DFT results

Calculations on the Cd_Nb defect (site 1 of 3) in BaNb7O9 (P4/mmm) (1 in 14) with r2SCAN+SOC (remark: doubtful: it includes the strain energy of another functional's geometry) yield a substitution energy E_sub of 2.79 eV.